Computed values

ordered Al₀.₂₅Ga₀.₇₅O in C2, no. 5 | r²SCAN+D3(BJ)-ATM (remark: doubtful) | mh* (harmonic average over directions): 0.749 m_e
Rb3LaCl6 in R-3 | optPBE-vdW (remark: doubtful) | mh* (harmonic average over directions): 5.685 m_e
AgAlSeTe in I212121 | LDA | mh* (harmonic average over directions): 0.292 m_e
ordered In₀.₂Ga₀.₈P in I4̄, no. 82 | r²SCAN | mh* (harmonic average over directions): 0.219 m_e
ordered Mg₀.₅Hg₀.₂₅Zn₀.₂₅Te₀.₅S₀.₅ in Fmm2, no. 42 | PBEsol+U | mh* (harmonic average over directions): 0.283 m_e | formation energy referenced to the I4̄2m phases of Mg₂HgZnS₄ and Mg₂HgZnTe₄: 37.65 meV atom⁻¹
CsNa2ScCl6 in R3 | HSE06 (remark: doubtful) | mh* (harmonic average over directions): 6.377 m_e
ordered GaTe₀.₅S₀.₅ in R3m, no. 160 | r²SCAN+D3(BJ) | mh* (harmonic average over directions): 0.423 m_e
SnZnS2 in P63mc | r²SCAN+rVV10 | mh* (harmonic average over directions): 0.508 m_e
Lu₂S₂Te in Immm, no. 71 | PBEsol | mh* (harmonic average over directions): 0.292 m_e | modulus of rigidity (Hill average): 28.23 GPa | VRH Young's modulus: 71.49 GPa | Hill-averaged Poisson ratio: 0.266 | aggregate compressional wave velocity VP: 3.663 km s⁻¹
Na2PbS2 in P-3m1 | r²SCAN | mh* (harmonic average over directions): 1.001 m_e
Pb₂CdSSe₂ in Imm2, no. 44 | WC (remark: doubtful: the gap is so narrow that the bands may be inverted) | mh* (harmonic average over directions): 0.257 m_e
In₂Ga₅P₃As₄ in R3m, no. 160 | SCAN+rVV10 | mh* (harmonic average over directions): 0.182 m_e
Cs2AsBr5 in I4mm | SCAN+rVV10 | mh* (harmonic average over directions): 1.781 m_e
YLiSSe in Cmm2, no. 35 | PBEsol | mh* (harmonic average over directions): 0.418 m_e
ordered Sn₀.₅Si₀.₅STe in P2₁, no. 4 | rVV10 (remark: doubtful) | mh* (harmonic average over directions): 1.780 m_e
CsRbPdCl₄ in Pmmm, no. 47 | r²SCAN (remark: doubtful) | mh* (harmonic average over directions): 4.787 m_e